DFT results

PBEsol on r²SCAN geometries gives interstitial platinum diffusion in Ni3Si in Pm-3m (remark: not checked against measurements) a migration barrier (in all three dimensions) of 1.55 eV and a solution energy at the highest saddle (against bulk Pt) of 5.21 eV. RPBE on r²SCAN geometries predicts that Cd migration by the interstitial mechanism in TiAlN2 in I41/amd (an ordered alloy) (remark: not checked against measurements; a lower, disordered structure isn't counted) has a migration barrier (along [100]) of 1.83 eV, a migration barrier (in all three dimensions) of 2.40 eV and a solution energy at the highest saddle (against bulk Cd) of 13.52 eV. optB86b-vdW on r²SCAN geometries predicts that rhodium diffusing by the vacancy mechanism in TiC in Fm-3m (on C's site, paired with a vacancy of C) (remark: not checked against measurements; activation energies built on it missed their lab check) has a migration barrier (in all three dimensions) of 2.57 eV and a top of the highest hop in which the guest moves (above the lowest guest-vacancy pair) of 2.57 eV. RPBE predicts that diffusion of the pair of substitutional Al and a vacancy on Si sites along the (211) twin boundary in C11b WSi2 (remark: not checked against measurements) has a migration barrier (along [1-20]) of 1.54 eV, a migration barrier (along [21-5]) of 1.54 eV and a migration barrier in the easiest direction minus the bulk's of 0.93 eV. optB86b-vdW on r²SCAN geometries gives iron diffusing by the vacancy mechanism in Os in P63/mmc (on Os's site, paired with a vacancy of Os) (remark: not checked against measurements) a migration barrier (within the (001) plane) of 2.69 eV, a upper bound on the migration barrier (in all three dimensions) of 2.77 eV, a top of the highest hop in which the guest moves (above the lowest guest-vacancy pair) of 1.70 eV and a solute-vacancy binding energy (positive if they attract) of -0.04 eV. r²SCAN predicts that diffusion of the pair of substitutional B and a vacancy on Si sites along the Σ3 (111)[1-10] symmetric tilt grain boundary in fluorite NiSi2 (remark: not checked against measurements) has a migration barrier (along [1-10]) of 1.58 eV, a migration barrier (along [11-2]) of 1.58 eV, a migration barrier in the easiest direction minus the bulk's of 0.03 eV and a migration barrier in the easiest direction minus the bulk's, plus the segregation energy of 1.05 eV. RPBE on r²SCAN geometries gives silicon diffusing by the vacancy mechanism in PtAl2 in Fm-3m (on Al's site, paired with a vacancy of Al) (remark: not checked against measurements; activation energies built on it missed their lab check) a migration barrier (in all three dimensions) of 1.33 eV and a top of the highest hop in which the guest moves (above the lowest guest-vacancy pair) of 1.33 eV. PBEsol on r²SCAN geometries gives Pt migration by the vacancy mechanism in Nb4N3 in I4/mmm (on Nb's site, paired with a vacancy of Nb) (remark: not checked against measurements; activation energies built on it missed their lab check) a migration barrier (within the (001) plane) of 3.36 eV, a upper bound on the migration barrier (in all three dimensions) of 3.99 eV and a top of the highest hop in which the guest moves (above the lowest guest-vacancy pair) of 1.61 eV. optB86b-vdW on r²SCAN geometries predicts that tin diffusing by the vacancy mechanism in NbC in Fm-3m (on Nb's site, paired with a vacancy of Nb) (remark: not checked against measurements; an upper bound; activation energies built on it missed their lab check) has a migration barrier (in all three dimensions) of 4.85 eV and a top of the highest hop in which the guest moves (above the lowest guest-vacancy pair) of 1.77 eV. RPBE predicts that diffusion of the pair of substitutional S and a vacancy on Ni sites along the Σ7 (321)[-111] symmetric tilt grain boundary in CsCl-type NiAl (remark: not checked against measurements) has a migration barrier (along [-111]) of 1.79 eV, a migration barrier (along [1-45]) of 1.94 eV, a migration barrier in the easiest direction minus the bulk's of -0.69 eV and a migration barrier in the easiest direction minus the bulk's, plus the segregation energy of -2.08 eV. r²SCAN predicts that calcium diffusing by the vacancy mechanism in TiSi in Pnma (on Si's site, paired with a vacancy of Si, axes b < c < a) (remark: not checked against measurements; activation energies built on it missed their lab check) has a migration barrier (along [010]) of 2.90 eV, a upper bound on the migration barrier (within the (100) plane) of 3.98 eV, a upper bound on the migration barrier (in all three dimensions) of 4.68 eV and a top of the highest hop in which the guest moves (above the lowest guest-vacancy pair) of 2.90 eV. r²SCAN predicts that interstitial manganese diffusion in Ti2CN in I41/amd (an ordered alloy) (remark: not checked against measurements) has a migration barrier (along [100]) of 0.26 eV, a migration barrier (in all three dimensions) of 1.07 eV and a solution energy at the highest saddle (against bulk Mn) of 7.09 eV.